Within GGA-PBEsol, Ni2PBr (P-4m2) is found to have a density of 5.675 g/cm³, a mean distance to the nearest neighbour of 2.223 Å, a lattice constant a of 3.191 Å, a lattice constant c of 6.562 Å and a mean distance from the P site to its 4 nearest neighbours of 2.154 Å.

Nb2CAs MAX phase (P63/mmc) (+0.75% biaxial strain in the (0001) plane) was studied in MACE-MPA-0 (machine-learned potential), where its volume equals 14.7 Å³/atom.